With DFT (LDA), we obtain for ordered Pt4NiZn0.5Hg0.5 (I4/mmm, #139) (remark: doubtful: it includes the strain energy of another functional's geometry) a formation energy of -0.09 eV per atom.